formula, case, functional, remark, result
"SiO2(101) (α-cristobalite, single SiOH: 4.9 nm⁻²)", "C atom (in a molecule with no bond to the surface; bonded to 3 H and C; one of 3 alike) of intact adsorbed (2,4-dimethylpentadienyl)(ethylcyclopentadienyl)ruthenium, adsorption density 0.61 nm⁻²", PBEsol ΔSCF on r2SCAN+rVV10 geometries, "its lab check passed, but had no case like this", "C 1s core-level binding energy (CLBE, from the surface's pre-adsorption vacuum level, aligned to one measured peak) 290.18 eV"
bare (0001)-oriented ruthenium surface, "C atom (in CH3Cl2Si; bonded to 3 H and Si) of reacted SiMeCl3 (split into CH3Cl2Si (on Ru) and Cl (on Ru)), adsorption density 0.99 nm⁻²", r2SCAN ΔSCF on r2SCAN+rVV10 geometries, "its lab check passed, but had no case like this; other products may be lower", C 1s core-level binding energy relative to EF (calibrated against one experimental peak) 283.98 eV